Calculated properties

| crystal | symmetry | system | method | remark | result |
|---|---|---|---|---|---|
| monoclinic hafnium dioxide | - | N_O-Nb_Hf associate, ground-state structure at each charge state q | DFT-HSE06 | not checked against measurements | relaxation volume (charge 0) -2.4 Å³; slope of the formation energy with tensile biaxial strain in the (001) plane (charge 0) 65 meV/%; slope of the formation energy with tensile strain under uniaxial stress along [100] (charge 0) 18 meV/% |
| amorphous ternary oxide containing indium and gallium in a mole ratio of 3 to 1 | - | In atom (with a share of the trapped electrons; neighbours O at 2.16, 2.18, 2.25, 2.44 and 2.52 Å; nearest metal In at 3.24 Å; 2.05 Å from the defect) at an O vacancy (charge 0; the missing O was bonded to 4 In; nearest metals In at 1.8 Å, In at 2.0 Å, In at 2.4 Å, In at 2.6 Å and In at 3.3 Å) | HSE06 on r2SCAN geometries | such values missed their lab check, which had only other elements; a learned potential made the glass; it may ionize in a larger cell | quadrupole coupling C_Q of ¹¹⁵In 298 MHz; field-gradient asymmetry η 0.18 |
| one Pd adatom on bare α-quartz SiO2(0001) with a siloxane-closed (Si–O–Si) termination | - | - | HSE06//r2SCAN+rVV10 | the same calculation in r2SCAN+rVV10 missed its lab check on barriers | hopping diffusion barrier in the easiest direction 0.036 eV |
| monoclinic zirconium oxide | - | Rh_Zr center, charge -2, spin 1/2, about C1 symmetry, nucleus: Zr with 7 O at 1.98 to 2.27 Å, 3.26 Å from the atom with the most spin | PBEsol on HSE06 geometries | hardly checked against measurements for such a metal; this charge is never the stable one; the isotropic part lacks core polarization | axial ⁹¹Zr hyperfine coupling b (A∥ = a + 2b) 0.45 MHz |
| HCOOH adsorbed at a hydroxylated wurtzite ZnO(0001) surface bearing 5.6 OH in bridging sites per nm² | - | intact molecule, surface coverage 0.92 nm^-2 | r2SCAN+rVV10 | the slab has an unscreened polarization field; at best metastable, as a reacted form is lower in r2SCAN+rVV10; a bond of the surface opens | deformation energy of the surface 2.04 eV; deformation energy of the adsorbate 1.91 eV; interaction energy of the deformed adsorbate and surface -5.43 eV; nonlocal dispersion term of the adsorption energy -0.22 eV; zero-point energy change on adsorption 0.09 eV; highest harmonic wavenumber of the adsorbate 3008 cm-1 |
| [Zr(C6H5O3)(OH)3(H2O)]⁰(aq) | - | distorted octahedral, singlet, ligand bound by 1 carbonyl O and 1 phenolic O; ligand, in any protonation state: maltolate | ωB97M-V/SMD//B3LYP-D4 with no outer waters | - | HOMO energy -8.599 eV; LUMO energy (may be a diffuse state) 0.383 eV; continuum solvation energy -140.6 kJ/mol; dipole moment 14.23 D |
| aqueous conversion of [La(C2H5O7P2)(H2O)5] (distorted dodecahedral, singlet, ligand bound by 3 phosphoryl O, protonated at alcohol O and phosphoryl O) to [La(C2H5O7P2)(H2O)6] (dodecahedral, singlet, ligand bound by 2 phosphoryl O, protonated at alcohol O and phosphoryl O) | - | balanced by liquid water; ligand, in any protonation state: 1-hydroxyethane-1,1-diphosphonate | r2SCAN-D4/SMD//B3LYP-D4 with no outer waters | not checked against measurements | standard Gibbs energy change at 25 °C 7.5 kJ/mol |
| reaction Cu(hfac)(vtms)* → Cu(hfac)* + vtms* on Al-terminated θ-CuAl2(001) precovered with 1.6 hfac per nm² | - | 1.83 nm² cell, hfac: hexafluoroacetylacetonate, vtms: vinyltrimethylsilane, SiC5H12 | rev-vdW-DF2 | the surface itself rearranges; the layer rearranges into a higher form than its reference, and a lower one may exist; further bonds break past the saddle | Cu-C distance in the transition state (breaking bond) 3.53 Å; magnitude of the transition state's imaginary frequency (rigid slab) 63 cm-1; net Bader charge on the adsorbate in the transition state -2.64 e; zero-point correction to the forward barrier -0.05 eV |
| adlayer of NiCp on Al-terminated NiAl(100) | - | surface cell area 1.49 nm² | rev-vdW-DF2 | a forced packing, past saturation | work function (5.4 per nm²) 4.50 eV; mean Bader charge per adsorbate (5.4 per nm²) -1.30 e |
| amorphous ternary oxide containing indium and gallium in a mole ratio of 1 to 1 | - | O atom (neighbours Ga at 1.82 Å (which has 4 O), Ga at 1.84 Å (4 O), In at 2.24 Å (6 O); 1.98 Å from the defect) at an O vacancy (charge +2; the missing O was bonded to 1 In and 2 Ga; nearest metals Ga at 2.2 Å, Ga at 2.3 Å, In at 2.5 Å, Ga at 2.8 Å and Ga at 3.6 Å), convolved with a 1 eV broadening function, energies calibrated on the observed peak of ZnO | r2SCAN with a full core hole | such values missed their lab check; a learned potential made the glass | onset of the O K-edge absorption (where the cross-section reaches 0.25 Mb) 532.58 eV; centroid of the O K-edge absorption (over 528 to 548 eV) 538.76 eV; peak energy of the O K-edge absorption (1st of 2 peaks) 534.6 eV; peak energy of the O K-edge absorption (2nd of 2 peaks) 537.8 eV |
| gaseous SbO(OH) | - | name: hydroxooxoantimony | binary-encounter-Bethe (BEB) theory on G0W0 levels//ωB97X-D3(BJ) | not checked against measurements | electron energy at the peak of the ionization cross section 78 eV |
| hydroxylated (1-102) surface of α-Al2O3 with OH coverages of 4.1 nm⁻² (terminal) and 4.1 nm⁻² (bridging) | - | Cl atom (in ClH2Si; bonded to Si) of reacted SiH2Cl2 (split into ClH2Si (on O) and Cl (on Al)), at a coverage of 0.82/nm² | HSE06 ΔSCF on r2SCAN+rVV10 geometries | not checked against measurements; other products may be lower | core-level Cl 2p3/2 binding-energy shift (relative to Cl bonded to Si in gaseous SiH2Cl2) -0.47 eV |
| one Li atom on free-standing graphene with a single C vacancy under 2% biaxial tensile strain | - | - | rev-vdW-DF2 on r2SCAN+rVV10 geometries | the same calculation in r2SCAN+rVV10 missed its lab check | energy relative to an adatom on the pristine sheet (at its deepest site) -1.43 eV; energy relative to an adatom on the pristine sheet (at the transition state for passing through) 0.95 eV |
| amorphous In-Ga oxide (In:Ga = 2:1) | - | O atom (neighbours In at 2.11 Å (which has 5 O), In at 2.12 Å (6 O), In at 2.29 Å (5 O), In at 2.57 Å (6 O); 2.57 Å from the defect) at an O vacancy (charge 0; the missing O was bonded to 3 In; nearest metals In at 1.6 Å, In at 1.9 Å, In at 2.3 Å, In at 3.3 Å and In at 3.5 Å) | r2SCAN ΔSCF | not checked against measurements; a learned potential made the glass | core-level O 1s binding-energy shift (relative to its element's mean in the defect-free film) 0.03 eV |
| bare Co(0001) | - | ordered monolayer of the alcohol C12H26O (R-OH → RO* + ½ H2, R = dodecyl), 5.44 molecules per nm², 2 per cell | optB88-vdW on rev-vdW-DF2 geometries | not checked against measurements | reaction energy per molecule (from the uncoated surface and the gas, negative if favourable) -2.05 eV |
| one neon atom on suspended monolayer 1H-WSe2 with a single top-side selenium vacancy | - | - | r2SCAN+rVV10 | r2SCAN+rVV10 missed its lab check on the few such cases measured; new bonds form within the sheet | energy relative to the free gas (in its well within the opening) 2.71 eV |
| Si(111) (top Si atoms each bonded to one OH) after replacing 7.8 OH/nm² with Cl | - | reaction OH(surface) + HCl(g) → Cl(surface) + H2O(g), 1.15 nm² surface cell | HSE06//r2SCAN+rVV10 | r2SCAN+rVV10 missed its lab check on metals | mean reaction energy (from zero up to this coverage) -0.11 eV; mean reaction energy (from 5.2 per nm² up to this coverage) -0.07 eV |
| ordered Hf0.5Zr0.5O2 | Pc, No. 7 | La_Hf-V_O associate, polar orthorhombic phase, Hf and Zr in alternate (001) planes, charge -2, spin 1/2, on the O site with 2 Hf and 1 Zr at a mean 2.11 Å, about C1 symmetry, nucleus: Zr with 6 O at 2.05 to 2.38 Å, 5.06 Å from the atom with the most spin | DFT-HSE06 | hardly checked against measurements for such a metal; much of the isotropic part may be the PAW potential's error; the isotropic part is numerically unsure by about 3 MHz; the orbital term is left out, and may be large; the isotropic part lacks core polarization | principal ⁹¹Zr hyperfine value (smallest in size) 18.4 MHz; principal ⁹¹Zr hyperfine value (middle in size) 20.4 MHz; principal ⁹¹Zr hyperfine value (largest in size) 23.0 MHz |
| reaction Ru(chd)(CO)3* → Ru(chd)(CO)2* + CO* on Ru(0001) precovered with 3.8 CO per nm² | - | 1.59 nm² cell, chd: 1,3-cyclohexadiene | RPBE//rev-vdW-DF2 | - | activation barrier from the adsorbed reactant 0.07 eV; energy of the transition state relative to the gas-phase reactant -0.74 eV; energy of the transition state less that on the clean surface, both relative to the gas 0.32 eV |
| pentamolybdenum trisilicide | I4/mcm, No. 140 | W5Si3-type crystal, [1-11] shear loading on (110), cell otherwise free to relax | DFT-r2SCAN | - | lowest phonon frequency (of the zone-centre optical modes, negative if imaginary, at 21% shear strain) 2.20 THz |
| amorphous ternary oxide containing gallium and zinc in a mole ratio of 5 to 1 | - | O atom (bonded to 3 Ga at 1.85 to 1.90 Å), melt-quench model no. 5, without defects | r2SCAN with semicore states | such values missed their lab check; a learned potential made the glass | quadrupole coupling C_Q of ¹⁷O 4.49 MHz |
| AlN(10-10) with 1 ML OH atop surface Al and 1 ML H atop surface N (one per site) | - | band of the Al-O stretch of OH bonded to Al and Mo (one mode per cell) at the reacting site after the step O-H* + MoO2Cl2 → O-MoO2Cl* + HCl, cell area 0.9 nm² | rev-vdW-DF2 | not checked against measurements; the product may have lower forms | infrared intensity (per cell, field normal to the surface) 16 km/mol |
| the reaction CH3CH* + O* → CH3C* + OH* on Pt(111) | - | - | RPBE//rev-vdW-DF2 | the path may rise further; only an estimate, as no saddle converged | activation barrier from the separately adsorbed reactants 1.10 eV |
| ordered GeSe0.75S0.25 | P-1, No. 2 | W_Ge center, ordered alloy, host site 2i (neighbors: 1 × S, 2 × Se, ⟨d⟩ = 2.53 Å) | DD-RSH-CAM | a charge may not be stable | lowest stable charge -2 e |